DFT results

According to r2SCAN, Ti6C5N [C2/m] has a density of states within about 0.4 eV of the Fermi energy of 0.181 states/eV per atom. According to PET-OMat-S+D3(BJ) (machine-learned potential), C10H10Cl2CdN6O2 [P-1, #2] has a frequency of the lowest Γ-point optical mode (negative values denote imaginary frequencies) of 35.85 cm⁻¹.